Calculated properties

With r2SCAN+rVV10, we obtain for CuHgCl3 (space group C2/c) a net magnetic moment of 0.0 μB/atom.
Calculations on As₄CsFO₆ (space group C2/m) with HSE06+D3 yield a net magnetic moment of 0.0 μB/atom.
With r2SCAN+rVV10, we obtain for ThGe2 (space group P6/mmm) a net magnetic moment of 0.0 μB/atom.
Calculations on B₆Ni₁₂Ra (space group Cmc2₁) with r2SCAN meta-GGA yield a net magnetic moment of 0.0 μB/atom.
Calculations on spinel magnesium thioaluminate with DFT (PBEsol) yield a net magnetic moment of 0.0 μB/atom.
Calculations on CaNd2Pd2 (space group P4/mbm) with r2SCAN meta-GGA (remark: 4f moments left out) yield a net magnetic moment of 0.0 μB/atom.
With r2SCAN meta-GGA, we obtain for BiF₆PbRb (space group P6̄) a net magnetic moment of 0.0 μB/atom.
With r2SCAN+rVV10, we obtain for TlSbTe2 (space group R-3m) a net magnetic moment of 0.0 μB/atom.
Calculations on HLi₅O₃ (space group P2₁) with r2SCAN meta-GGA yield a net magnetic moment of 0.0 μB/atom.
Calculations on ThW2O8 (space group I4/m) with rev-vdW-DF2 yield a net magnetic moment of 0.0 μB/atom.
With r2SCAN meta-GGA, we obtain for Mn₅Os₄Re (space group Cmmm) a net magnetic moment of 1.4 μB/atom.
With r2SCAN+rVV10, we obtain for Cl₃InLa₃ (space group Pm3̄m) a net magnetic moment of 0.0 μB/atom.
Calculations on LaNiZn₄ (space group P6̄m2) with r2SCAN meta-GGA yield a net magnetic moment of 0.0 μB/atom.
Calculations on Ir₂Ni₃OsPt₂ (space group P4mm) with r2SCAN meta-GGA (remark: the magnetic order is undecided) yield a net magnetic moment of 0.4 μB/atom.
With r2SCAN meta-GGA, we obtain for Be₂N₂Sr (space group P3̄m1) a net magnetic moment of 0.0 μB/atom.
With r2SCAN meta-GGA, we obtain for CoNiSi (space group Pnma) (remark: the magnetic order is undecided) a net magnetic moment of 0.0 μB/atom.